DFT results

vacancy-ordered double perovskite rubidium hexachloropalladate(331), terminated by 2 Cl over RbCl by r2SCAN+rVV10 -> γ_surf 0.23 J/m^2
rhombohedral lithium hexafluorotantalate(11-26) (R-3), terminated by F over 2 F by DFT-r2SCAN -> outward relaxation of surface F atoms relative to the slab center -0.48 angstrom
rhombohedral BaNi3V2O8(OH)2(01-12) (R-3m), terminated by H over a half layer of Ni and O by r2SCAN+U -> γ_surf 0.94 J/m^2
rhombohedral HgGa4As4Se (R3m), Hg-site vacancy (VHg), in the growth environment that most promotes this defect by r2SCAN+rVV10 with HSE06 band edges -> E_f(q = 0, EF = E_VBM) 1.74 eV, E_f(q = -1, EF = E_VBM) 1.76 eV, E_f(q = -2, EF = E_VBM) 1.86 eV
Ag3BiCd2O6 (C2/m), Cd vacancy, in equilibrium with the phases into which the crystal would decompose by r2SCAN with HSE06 band edges (remark: further charges may be stable) -> defect formation enthalpy with the Fermi energy at midgap 4.51 eV
Bi0.75Sb0.25 (R-3m), chemically disordered alloy by r2SCAN+rVV10 -> E_mix 2.8 meV per atom, Ω (regular solution model) 0.015 eV per shared site, calculated density 9.02 g/cm3, relative excess volume V^E/V_Vegard 0.6 %
orthorhombic CdZnS2 (Pmc21), S antisite on the Cd site (SCd) by r2SCAN with HSE06 band edges (remark: further charges may be stable) -> zero-phonon transition energy for hole capture by the q = -2 defect 1.81 eV, Franck-Condon shift dFC for capture of a hole by a center of charge -2 0.52 eV, average phonon energy ⟨ħω⟩ for hole trapping at a defect of charge -2 26 meV, classical nonradiative hole-trapping barrier (defect charge -2 before capture) 0.78 eV, photoluminescence peak energy for radiative recombination of a valence-band hole with the defect in charge state -2 1.28 eV, full width at half maximum of the emission band at 300 K for hole capture at charge -2 0.40 eV
rhombohedral RbCeTe2(10-11) (R-3m), terminated by a half layer of Rb over Te by r2SCAN+rVV10 -> γ_surf 0.53 J/m^2
M-yttrium tantalate, native Ta interstitial (Ta_i) by DFT-HSE06 (remark: further charges may be stable) -> ε(0/-1) − Ev 4.73 eV, Ec − ε(0/-1) 0.99 eV
monoclinic barium trimolybdate (P21/c), substitutional Cl on the O site (ClO), Wyckoff position 4e (0.43, 0.64, 0.92), at the chemical potential limit most favorable to the defect by r2SCAN with HSE06 band edges (remark: further charges may be stable) -> E_f(q = +1, EF = E_VBM) -1.29 eV, E_f(q = 0, EF = E_VBM) 1.87 eV
orthorhombic CdZn4Te4S (Imm2), Cd antisite on the Zn site (CdZn), Wyckoff position 4d (0, 0.2, 0.05), growth conditions most favorable for the defect by r2SCAN+rVV10 with HSE06 band edges -> E_f(q = 0, EF = E_VBM) 0.13 eV
Ba2ZnN2 (I4/mmm) by DFT-r2SCAN -> first-neighbor distance r(Zn–N) 1.82 angstrom, first-neighbor distance r(Ba–N) 2.63 angstrom
monoclinic AgAlTeS(11-1) (Cc), terminated by S over Al and, on the other side, terminated by Ag over S by r2SCAN+rVV10 -> mean E_surf 0.56 J/m^2, azimuthally averaged mean surface stress (tensile > 0) -0.5 N/m
Mg5Rh (C2/m), (20-1) surface, ending in half a plane of Mg over Mg and Mg by DFT-r2SCAN -> outward relaxation of surface Mg atoms relative to the slab center -0.01 angstrom
Mg3HgTe4 (P-43m), Mg vacancy by r2SCAN+rVV10 with HSE06 band edges (remark: further charges may be stable) -> zero-phonon line (ZPL) for electron capture at q = -1 0.91 eV, reorganization energy for electron capture by the q = -1 defect 0.53 eV, average phonon energy for electron capture in charge state -1 17 meV, lower limit on the Huang–Rhys factor for electron capture by a center of charge -1 31.0, classical ΔEb for nonradiative electron capture at charge -1 0.07 eV
h-BN (P63/mmc), C on N's site next to a vacancy of B by PBE0 (remark: C_N–v_B(-3) may not be converged; C_N–v_B can rearrange into a lower defect; v_B can rearrange into a lower defect) -> complex binding energy (positive means attraction) for (C_N–V_B)⁻³ formed from C_N⁻¹ + V_B⁻² -0.86 eV
rutile SnO2 (P42/mnm), Ti on Sn's site by r2SCAN with HSE06 band edges -> unpaired-spin count for q = +1 1, unpaired-spin count for q = 0 0.00
monoclinic Ag2In2TeSe3 (C2), In-site vacancy (VIn) by r2SCAN+rVV10 with HSE06 band edges (remark: further charges may be stable) -> zero-phonon line (ZPL) for electron capture at q = +1 0.70 eV, reorganization energy for electron capture by the q = +1 defect 0.97 eV, average phonon energy for electron capture in charge state +1 11 meV, lower limit on the Huang–Rhys factor for electron capture by a center of charge +1 90.3, classical ΔEb for nonradiative electron capture at charge +1 0.02 eV
rhombohedral Sr3ZnPtO6 (R-3c), Pt antisite on the Zn site (PtZn) by DFT-HSE06 -> ε(+2/0) − Ev 0.55 eV, Ec − ε(+2/0) 3.84 eV, ε(0/-1) − Ev 3.30 eV, Ec − ε(0/-1) 1.10 eV, ε(-1/-2) − Ev 3.82 eV, Ec − ε(-1/-2) 0.57 eV
CuAg2AsO4 (P1, no. 1), Nd incorporated on the Ag sublattice, Wyck. 1a, frac. coords. 0.17 0.75 0.53, most defect-favoring growth limit by r2SCAN with HSE06 band edges (remark: further charges may be stable) -> defect formation enthalpy with the Fermi energy at midgap 2.64 eV
monoclinic Cu2HgSiTe2S2 (C2), substitutional N on the Te site (NTe), in the growth environment that most promotes this defect by r2SCAN with HSE06 band edges -> defect formation enthalpy with the Fermi energy at midgap 3.22 eV
monoclinic CaCrF5(001) (C2/c), terminated by a half layer of CaF over F by r2SCAN+U -> occupied surface-state level above the bulk VBM 0.40 eV, onset of empty surface states below the bulk CB edge 0.74 eV, isotropic surface stress f (tensile positive) 0.1 N/m
spinel Ni3O4(311), terminated by Ni over 3 O by DFT-r2SCAN -> work function φ 5.04 eV
tetragonal Ga2SiS (I-42d), Si antisite on the S site (SiS) by DFT-HSE06 -> ε(0/-1) − Ev 0.68 eV, Ec − ε(0/-1) 1.44 eV, ε(-1/-2) − Ev 1.01 eV, Ec − ε(-1/-2) 1.10 eV
Sc6IrSb2 (P-62m), (10-10) surface, ending in Sc over Sb by DFT-r2SCAN -> work function φ 3.28 eV
PtSe2 (R-3m), (0001) surface, ending in Se over Pt by r2SCAN+rVV10 -> γ_surf 0.17 J/m^2
SrSn(PO4)2 (C2/c), (20-1) surface, ending in half a plane of Sr over O, from the bulk band edges by DFT-HSE06 -> IP 8.69 eV
triclinic NaMg2(SO3)2(OH)·H2O (P-1) by r2SCAN+rVV10 -> energy cost of exfoliation per unit area (ΔE_exf) 36.0 meV/Å², exfoliation energy per atom 59 meV per atom, exfoliation energy of the unrelaxed monolayer 43.3 meV/Å², monolayer ionization energy 5.65 eV, monolayer EA 0.73 eV
orthorhombic CuP2Se (Pbca), interstitial H (H_i) by r2SCAN+rVV10 with HSE06 band edges -> zero-phonon transition energy for hole capture by the q = 0 defect 0.97 eV, Franck-Condon shift dFC for capture of a hole by a center of charge 0 0.26 eV, average phonon energy ⟨ħω⟩ for hole trapping at a defect of charge 0 23 meV, lower bound on the HR factor for hole capture at charge 0 11.2, classical nonradiative hole-trapping barrier (defect charge 0 before capture) 0.49 eV, photoluminescence peak energy for radiative recombination of a valence-band hole with the defect in charge state 0 0.71 eV
CoGa3 (P42/mnm), (001) surface, ending in Ga over Ga and, on the other side, ending in CoGa over Ga by DFT-r2SCAN -> mean E_surf 1.35 J/m^2, azimuthally averaged mean surface stress (tensile > 0) 0.5 N/m
SiGe (F-43m), Fe migration by the interstitial mechanism, ordered zinc-blende, charge 0, unpaired electrons: 2 by DFT-HSE06 (remark: The search reached its limit of time before it had tried every likely hop, so a lower path is likelier than usual) -> 3D migration barrier 0.80 eV
HgCdO2 (R-3m), Hg on Cd's site by r2SCAN with HSE06 band edges -> unpaired-spin count for q = +1 1, unpaired-spin count for q = 0 0.00